DFT results

Ge [Fd-3m], in compression along [100], other stresses relaxed by DFT-r2SCAN -> shortest Ge-Ge distance (among the unstrained crystal's neighbours, at the highest stress) 2.45 Å, longest Ge-Ge distance (among the unstrained crystal's neighbours, at the highest stress) 2.45 Å